1. MnGa4 (Im-3m): SevenNet-0 (machine-learned potential) formation enthalpy -0.18 eV/atom
2. monoclinic tantalum ditelluride (C2/m, #12): PET-OMAD-S (machine-learned potential) (remark: doubtful: it includes the strain energy of another functional's geometry) formation enthalpy -0.37 eV/atom
3. LaFeLu2O6 (Amm2, #38): SCAN (remark: doubtful: it includes the strain energy of another functional's geometry) formation enthalpy -3.24 eV/atom
4. NaLiIn2Se4 (C222_1, #20): PBE+D3 (remark: doubtful: it includes the strain energy of another functional's geometry) formation enthalpy -0.82 eV/atom
5. BaSrBi4O12 (P2/m): r2SCAN (remark: doubtful: it includes the strain energy of another functional's geometry) formation enthalpy -1.51 eV/atom
6. HZO (HfZrO4) (Pc, #7): PBE formation enthalpy -3.51 eV/atom
7. Co2RuPd2Si5 (P4mm, #99): PBEsol formation enthalpy -0.46 eV/atom
8. Ru2NiAl3 (Pmmm): LDA formation enthalpy -0.72 eV/atom
9. BaCaRu2O6 (I-42m): PBEsol (remark: doubtful: it includes the strain energy of another functional's geometry) formation enthalpy -1.94 eV/atom
10. Sc4YN5 (C2/m, #12): PET-MAD-S 1.6 (machine-learned potential) formation enthalpy -2.14 eV/atom
11. InGa2Sb3As2P4 (P1, #1): PBEsol formation enthalpy 0.04 eV/atom
12. CuRhAl (Pmmm, #47): PBE (remark: doubtful: it includes the strain energy of another functional's geometry) formation enthalpy -0.30 eV/atom
13. Si2HfMo2N5 (R3m, #160): PET-OMat-S (machine-learned potential) formation enthalpy -0.51 eV/atom
14. B1 indium nitride: LDA formation enthalpy -0.03 eV/atom; vs observed: InN (P63mc): formation enthalpy = -4.8 kcal/mol, or -0.104 eV/atom (298 K)
15. NbReS2Se2 (P3m1, #156): LDA (remark: doubtful: it includes the strain energy of another functional's geometry) formation enthalpy -0.71 eV/atom
16. Co6AgNi (P-6m2): vdW-DF-C09 (remark: doubtful: it includes the strain energy of another functional's geometry) formation enthalpy 0.20 eV/atom